DFT results

Formula	Space group	Case	Method	Remark	Isotropic part of the ⁷⁵As hyperfine interaction [MHz]	Axial hyperfine interaction parameter b for ⁷⁵As (where A∥ = a + 2b) [MHz]
zinc-blende GaAs	F-43m	Ga on As's site next to S on As's site, charge 0, spin 1/2, about C1 symmetry, nucleus: As with 4 Ga at 2.45 to 2.49 Å, 3.94 Å from the atom with the most spin	r2SCAN on HSE06 geometries	sensitive to the k-mesh; the isotropic part lacks core polarization; in a test radical the isotropic part was over 25% off the all-electron value	67.3	23.2